{"compound": "Ru(0001) surface with an adatom", "system": "reaction RuCl2* + CO(g) → RuCl2(CO)* at the added Ru atom (originally bonded to 3 Ru), simulation cell with a 1.57 nm² cross-section parallel to the surface", "method": "rev-vdW-DF2//r2SCAN+rVV10", "remark": "not checked against measurements; a state may be metastable; its electronic state is in doubt", "reaction energy ΔE for taking up the ligand [eV]": -1.64}
{"compound": "180° domain boundary on (101̄0) in wurtzite Al₀.₇₅₀Ga₀.₂₅₀N", "system": "IDB* (zigzag) domain wall, one random supercell of 216 sites, no configurational averaging", "method": "r2SCAN+rVV10", "mean Al bond length in the bulk-like region of a domain [Å]": 1.890, "mean Ga bond length in the bulk-like region of a domain [Å]": 1.942, "Al mean bond length (domain wall) [Å]": 1.884, "Ga mean bond length (domain wall) [Å]": 1.938}
{"compound": "amorphous indium gallium zinc oxide with an atomic ratio of In:Ga:Zn = 1:4:1", "system": "Ga atom (bonded to 4 O at 1.82 to 1.93 Å), defect-free quenched configuration #2", "method": "HSE06 on r2SCAN geometries", "remark": "such values missed their lab check; a learned potential made the glass; the sign means little, as η is near 1", "NQCC C_Q for Ga-71 [MHz]": -23.4}
{"compound": "bulk ZnO", "space_group": "P63mc", "system": "etch reaction ZnO(s) + 2 Hhfac(g) → Zn(hfac)2(g) + H2O(g)", "method": "rev-vdW-DF2//r2SCAN+rVV10", "remark": "only r2SCAN+rVV10 has a lab check's verdict; a structure isn't fully relaxed", "overall reaction energy per atom removed [eV]": 0.08}
{"compound": "Ga₂O₃(010) (β phase, bare surface)", "system": "ligand transfer O* + COCl2 → O-COCl* + Cl*, which hands Cl to a top Ga atom (originally bonded to 3 O), simulation cell with a 1.37 nm² cross-section parallel to the surface", "method": "HSE06-D3(BJ)//r2SCAN+rVV10", "remark": "not checked against measurements; the surface is metastable, as it has a lower form", "intrinsic barrier from the adsorbed state [eV]": 0.33, "relative energy of the transition state, with the separated reactants as zero [eV]": -0.60, "Ea,rev [eV]": 2.45, "overall energy barrier (largest energy rise from any state to any later state) [eV]": 0.33}
{"compound": "bare Cu(111) versus AlN(0001), with NH₂ on three in four of the top Al atoms and NH₃ on the rest", "system": "initial uptake of HfCl4 after the inhibitor butylphosphonic acid (100 Pa; a full layer wherever it stays), gas-phase precursor at a pressure of 10 Pa", "method": "transition-state theory on optB88-vdW//r2SCAN+rVV10 (no better than guessing on published processes)", "remark": "r2SCAN+rVV10 missed its lab check on sticking probabilities; first steps on ideal surfaces, not a film's selectivity; the limits are for a further step that takes 1 s or no time; this approach missed its lab check on selectivity; uptake on Cu(111) is rough", "lower limit of the common logarithm of the Cu(111)-to-AlN uptake-rate ratio at 150 °C": -17.3, "lower limit of the common logarithm of the Cu(111)-to-AlN uptake-rate ratio at 250 °C": -16.9, "lower limit of the common logarithm of the Cu(111)-to-AlN uptake-rate ratio at 350 °C": -16.2, "upper limit of the common logarithm of the uptake rate on Cu(111) divided by that on AlN, 150 °C": -11.5, "upper limit of the common logarithm of the uptake rate on Cu(111) divided by that on AlN, 250 °C": -9.7, "upper limit of the common logarithm of the uptake rate on Cu(111) divided by that on AlN, 350 °C": -8.0}
{"compound": "freestanding HfO₂ membrane with (111) faces and 5 cation layers, derived from the monoclinic P21/c polymorph", "system": "3 H₂O(ads) per side per cell, cell area 49 Å²", "method": "r2SCAN+rVV10", "remark": "not checked against measurements; sensitive to the arrangement of H; the k-mesh can miss a band edge", "EA (bulk band edge, mean of both faces) [eV]": 2.12}
{"compound": "Si0.5Ge0.5(100)-(2×1), with one H on each dimer atom", "system": "reaction Ge-H* + BuSH → Ge-SBu* + H2 (BuSH = butanethiol), 1.22 nm² cell", "method": "HSE06-D3(BJ)//r2SCAN+rVV10", "remark": "r2SCAN+rVV10 missed its lab check on barriers; one random arrangement of the alloy", "transition-state energy relative to the adsorbed state [eV]": 1.69, "transition-state level, with the zero of energy at the separated reactants [eV]": 1.19}
{"compound": "α-cristobalite SiO₂(101) with 4.9 Q³ silanols/nm²", "system": "C atom (in C8H22HfN3; bonded to 2 H, N and C; one of 4 alike) of the adsorbed product of the step O-Hf(NEt2)3* + NH3 → O-Hf(NH2)(NEt2)2* + HNEt2 (earlier: Hf(NEt2)4 binds at O-H and loses NEt2 as HNEt2), adsorbed at an areal density of 0.61/nm²", "method": "r2SCAN ΔSCF on r2SCAN+rVV10 geometries", "remark": "its lab check passed, but had no case like this; the product may have lower forms", "EB(C 1s) (adsorbate-free surface E_vac = 0, calibrated to one experimental line) [eV]": 290.75}
{"compound": "A-type La₂O₃", "system": "point defect V_La, overall spin moment 1 μB when the defect charge is 0, 0 μB when it is -1, metastable arrangement when it is 0", "method": "DD-r2SCAN", "remark": "the same atoms are lower as another defect; the host itself traps this carrier about as well", "(0/-) level relative to the valence band maximum [eV]": 1.23, "(0/-) level's depth below the conduction band minimum [eV]": 4.81}
{"compound": "zincblende InP", "system": "point defect Pᵢ, charge +2, spin 1/2, about C3v symmetry, nucleus: P with 1 P at 2.34 Å and 4 In at 2.63 to 2.75 Å, 2.34 Å from the atom with the most spin, mean of 3 alike", "method": "DD-PBE0 on HSE06 geometries", "remark": "this charge is never the stable one; the isotropic part lacks core polarization", "isotropic hfcc a(³¹P) [MHz]": 55.9, "³¹P anisotropic hyperfine coupling constant b (A∥ = a + 2b) [MHz]": 24.2}
{"compound": "Sm-type Li", "method": "PBEsol + Boltzmann transport with electron-phonon scattering", "phonon-limited electrical resistivity along a at 295 K [micro-ohm cm]": 10.2, "electrical resistivity due to phonon scattering at 295 K, current along c [micro-ohm cm]": 9.72, "resistivity due to phonon scattering at T = 295 K (1/σ_avg, with σ averaged over directions) [micro-ohm cm]": 10.1, "electron mean free path at 295 K, ρλ/ρph [nm]": 9.55}
{"compound": "Ta", "space_group": "Im3̄m", "system": "randomly distributed C interstitials, 12.0 defects per 100 lattice sites", "method": "PBEsol", "atomic RMSD from ideal lattice sites [Å]": 0.24, "largest principal strain against the perfect crystal at equal volume (in any cell, uncertain by up to 2 points) [%]": 2.5, "average interstitial–Ta coordination number": 6}
{"compound": "gas-phase ion-pair formation e⁻ + GaHEt2 → GaEt2⁺ + H⁻ + e⁻", "method": "r2SCAN-D4//ωB97X-D3(BJ)", "remark": "not checked against measurements", "thermochemical reaction threshold ΔE(0 K) [eV]": 8.46}
{"compound": "gas-phase reaction AlEt3 + H2O → AlEt2(OH) + C2H6", "method": "PBE0-D3(BJ)", "absolute value of the TS imaginary frequency [cm-1]": 1151, "RTS(O-H) for bond breaking [Å]": 1.168, "RTS(Al-C) for bond breaking [Å]": 2.137, "forming C-H bond length in the transition state [Å]": 1.511, "forming Al-O bond length in the transition state [Å]": 1.908}
{"compound": "thermal atomic layer deposition of iridium on the Ir(211) surface from CpIr(η4-C4H6) followed by CH₃OH", "system": "doses: 10 Pa for 2 s then 100 Pa for 10 s, with 5 s purges", "method": "a mean-field microkinetic model on optB88-vdW//rev-vdW-DF2 (worse than guessing on published processes)", "remark": "this model missed its lab check; every site acts as a step edge in the model; the precursor already loosens a ligand as it lands; the model has no sink for the precursor's carbon, so any that stays limits growth; no growth of Ir, with solid C favoured; that may be false, as this functional puts deposition too far uphill", "net Ir atom uptake per ALD cycle at 200 °C [atoms/nm²]": 0.00, "net Ir atom uptake per ALD cycle at 300 °C [atoms/nm²]": 0.00, "net Ir atom uptake per ALD cycle at 400 °C [atoms/nm²]": 0.00}